DFT results

Al$_3$Cu$_3$Pt$_2$ [P-6m2]
functional: PBEsol
formation energy from the elements: -0.44 eV atom⁻¹

AsFe$_2$I, two-dimensional (2D) nanosheet, uniaxially strained in-plane by +0.5%, normal to a shortest lattice vector
functional: PBE
electronic DOS in a window of about ±0.2 eV centered on the Fermi energy: 0.598 states/eV per atom
spin polarisation near the Fermi level: -9.05 %
largest local magnetic moment (spin contribution): 2.501 μB
strain energy: 0.066 meV atom⁻¹
uniaxial stress (tension positive): 0.168 N/m

Mo$_2$S$_7$SeV$_2$ [Pm], uniaxial strain ∥ [001]: -3%, transverse dimensions constant
functional: PBE+D3(BJ)
mean nearest-neighbour (NN) spacing: 2.373 Å
smallest first-neighbour distance of vanadium: 2.336 Å
d$_{max}$ from V to its first coordination shell: 2.343 Å

AsCdHgI [R3m], +2.25% equibiaxial strain in (11-20)
functional: PBE
average volume per atom: 36.3 Å³ per atom

1T-titanium(IV) selenide [P-3m1]
functional: PBE+D3(BJ)
bulk modulus B$_0$: 44 GPa

As$_2$Se$_3$ (diarsenic triselenide), two-dimensional (2D) nanosheet, uniaxially strained by +0.8% along a shortest lattice vector
functional: PBEsol
lattice parameter a: 4.183 Å
b-axis length: 11.98 Å
mean nearest-neighbour (NN) spacing: 2.395 Å
thickness between the outermost atoms: 2.924 Å
smallest first-neighbour distance of arsenic: 2.380 Å
d$_{max}$ from As to its first coordination shell: 2.458 Å

CuLuSn [P6$_3$mc], +0.8% equibiaxial strain in (10-10)
functional: r²SCAN
average volume per atom: 20.7 Å³ per atom

O$_6$Pb$_2$SnTi [R3m]
functional: PBE
hole effective mass (harmonic mean over directions): 0.870 m_e
ΔE (vs. P4/mmm phase): -24.22 meV atom⁻¹